{"formula": "triclinic ordered Sb2Se2.25S0.75", "sg": "P-1, triclinic", "xc": "r²SCAN+rVV10", "average phonon frequency of the Sb atoms [cm-1]": 101, "average phonon frequency of the Se atoms [cm-1]": 129, "average phonon frequency of the S atoms [cm-1]": 205}
{"formula": "ThOS", "sg": "P4/nmm", "xc": "DFT (r2SCAN)", "average phonon frequency of the Th atoms [cm-1]": 117, "average phonon frequency of the O atoms [cm-1]": 388, "average phonon frequency of the S atoms [cm-1]": 233}
{"formula": "Nb4AlC3 MAX phase", "xc": "DFT (r2SCAN)", "average phonon frequency of the Nb atoms [cm-1]": 215, "average phonon frequency of the Al atoms [cm-1]": 230, "average phonon frequency of the C atoms [cm-1]": 592}
{"formula": "In6IrO12", "sg": "R-3", "xc": "DFT (r2SCAN)", "average phonon frequency of the In atoms [cm-1]": 163, "average phonon frequency of the Ir atoms [cm-1]": 201, "average phonon frequency of the O atoms [cm-1]": 430}
{"formula": "trigonal SrRuSbO6", "sg": "P312, trigonal", "xc": "DFT (r2SCAN)", "average phonon frequency of the Sr atoms [cm-1]": 125, "average phonon frequency of the Ru atoms [cm-1]": 267, "average phonon frequency of the Sb atoms [cm-1]": 226, "average phonon frequency of the O atoms [cm-1]": 451}
{"formula": "tetragonal MgCoCr4O8", "sg": "I-4m2, tetragonal", "xc": "r²SCAN+U", "average phonon frequency of the Mg atoms [cm-1]": 350, "average phonon frequency of the Co atoms [cm-1]": 216, "average phonon frequency of the Cr atoms [cm-1]": 324, "average phonon frequency of the O atoms [cm-1]": 491}
{"formula": "Zn4TeSe3", "sg": "P-43m", "xc": "r²SCAN+rVV10", "average phonon frequency of the Zn atoms [cm-1]": 146, "average phonon frequency of the Te atoms [cm-1]": 126, "average phonon frequency of the Se atoms [cm-1]": 158}
{"formula": "PrVO4", "sg": "I41/amd", "xc": "DFT (r2SCAN)", "average phonon frequency of the Pr atoms [cm-1]": 144, "average phonon frequency of the V atoms [cm-1]": 429, "average phonon frequency of the O atoms [cm-1]": 423}
{"formula": "tetragonal NiInTeO6", "sg": "P42nm, tetragonal", "xc": "r²SCAN+U", "mean phonon frequency [cm-1]": 375, "T_D derived from the average phonon frequency [K]": 720, "largest phonon DOS gap [cm-1]": 49, "zero-point energy [meV atom⁻¹]": 69.8, "constant-volume specific heat capacity at 298 K [J/(g K)]": 0.423}
{"formula": "Hf2Ni", "sg": "I4/mcm", "xc": "DFT (r2SCAN)", "average phonon frequency of the Hf atoms [cm-1]": 101, "average phonon frequency of the Ni atoms [cm-1]": 173}
{"formula": "rhombohedral Cs2Cd(SeO3)2", "sg": "R-3m, rhombohedral", "xc": "DFT (r2SCAN)", "average phonon frequency of the Cs atoms [cm-1]": 72, "average phonon frequency of the Cd atoms [cm-1]": 116, "average phonon frequency of the Se atoms [cm-1]": 248, "average phonon frequency of the O atoms [cm-1]": 391}
{"formula": "trigonal ordered In0.25Ga0.75N", "sg": "P3m1, trigonal", "xc": "DFT (r2SCAN)", "average phonon frequency of the In atoms [cm-1]": 175, "average phonon frequency of the Ga atoms [cm-1]": 232, "average phonon frequency of the N atoms [cm-1]": 565}